First-principles data

PBEsol predicts that rhombohedral silver fulminate (AgNCO) has an a of 15.64 angstrom and a c-axis lattice parameter of 5.676 angstrom. Experimentally, it has a = 15.427, c = 5.726 Å (trigonal, single crystal, X-ray diffraction).

r2SCAN predicts that Al substituting for Cd (3-fold site) in NaCd4As3 (R-3m) (1 in 16) has an a of 4.472 angstrom, a c-axis lattice parameter of 33.80 angstrom, an average distance from the dopant site to its 3 nearest neighbors of 2.554 angstrom and an atomic volume change ΔΩ/Ω$_0$ of -0.679 %.

r²SCAN+rVV10 gives the point defect Bi$_\text{Mo}$ (site 1 of 2) in trigonal MoWSeTe$_3$ (P3m1, #156) (1 out of 6) an a of 3.522 angstrom, a c-axis lattice parameter of 27.98 angstrom, an average distance from the dopant site to its 6 nearest neighbors of 3.009 angstrom and an atomic volume change ΔΩ/Ω$_0$ of 3.014 %.

r2SCAN gives the point defect P$_\text{S}$ in cubic PdAsS (P2$_1$3, #198) (1 out of 8) an a of 5.978 angstrom, an average distance from the dopant site to its 4 nearest neighbors of 2.409 angstrom and an atomic volume change ΔΩ/Ω$_0$ of -0.673 %.

r2SCAN predicts that Br substituting for Cl in Cs2TlRhCl6 (Fm-3m) (1 in 24) has an a of 10.72 angstrom, a mean dopant–nearest-neighbour distance of 2.474 angstrom and an atomic volume change ΔΩ/Ω$_0$ of 0.665 %.

r2SCAN predicts that the point defect Ni$_\text{Sc}$ (site 1 of 2) in rhombohedral ScY$_3$O$_6$ (R$\bar{3}$, #148) (1 out of 4) has an a of 9.463 angstrom, a c-axis lattice parameter of 10.76 angstrom, an average distance from the dopant site to its 6 nearest neighbors of 2.028 angstrom and an atomic volume change ΔΩ/Ω$_0$ of -1.397 %.

r2SCAN predicts that monoclinic Ag$_2$CdAu$_7$ (C2/m, #12) (remark: doubtful: the k-mesh, or the interpolation on it, may be too coarse) has an a of 14.88 angstrom, a cell length b of 4.131 angstrom, a c-axis lattice parameter of 5.883 angstrom and a lattice angle β of the conventional cell of 101.6 °.

r²SCAN+rVV10 gives Sb substituting for As in BiAsSe3 (R3m) (1 in 7) (remark: doubtful: the cells may differ in a second way, such as a distortion that only some of them made, so their differences needn't come from the stated change) an a of 4.054 angstrom, a c-axis lattice parameter of 28.89 angstrom, an average distance from the dopant site to its 6 nearest neighbors of 2.954 angstrom and an atomic volume change ΔΩ/Ω$_0$ of 5.674 %.

PBEsol gives the point defect Bi$_\text{Pb}$ in tetragonal NbFePb$_2$O$_6$ (I4/mmm, #139) (1 out of 6) (remark: not the ground state) an a of 5.640 angstrom, a c-axis lattice parameter of 7.951 angstrom, an average distance from the dopant site to its 12 nearest neighbors of 2.744 angstrom and an atomic volume change ΔΩ/Ω$_0$ of 0.247 %.

r2SCAN gives Ti substituting for Hf (site 1 of 2) in Hf2InC (R3m) (1 in 14) an a of 3.293 angstrom, a c-axis lattice parameter of 22.28 angstrom, an average distance from the dopant site to its 3 nearest neighbors of 2.158 angstrom and an atomic volume change ΔΩ/Ω$_0$ of -0.963 %.

r2SCAN predicts that the point defect Mo$_\text{Pt}$ in Cu3Au-type Pt$_3$Ti (1 out of 24) has an a of 3.921 angstrom, an average distance from the dopant site to its 12 nearest neighbors of 2.751 angstrom and an atomic volume change ΔΩ/Ω$_0$ of -0.037 %.

r2SCAN gives the point defect Ru$_\text{Bi}$ in tetragonal Bi$_2$O$_2$Se (bismuth oxyselenide) (I4/mmm, #139) (x_Ru = 10%) an a of 3.878 angstrom, a c-axis lattice parameter of 12.47 angstrom, an average distance from the dopant site to its 4 nearest neighbors of 2.607 angstrom and an atomic volume change ΔΩ/Ω$_0$ of 0.712 %.